First-principles data

K4Ca4BiAs3 in I4mm
functional: AM05
remark: doubtful: it includes the strain energy of another functional's geometry
mixing energy relative to KCaAs and KCaBi in the P4/nmm structure: 7.900 meV atom⁻¹

K4Ca4Bi3As in I4mm
functional: r2SCAN+SOC
remark: doubtful: it includes the strain energy of another functional's geometry
mixing energy relative to KCaAs and KCaBi in the P4/nmm structure: 7.282 meV atom⁻¹